- BeCdSe2 [#115]: PBEsol+D3(BJ) (remark: doubtful: it includes the strain energy of another functional's geometry) mixing energy relative to BeSe and CdSe in the F-43m structure 47.36 meV atom⁻¹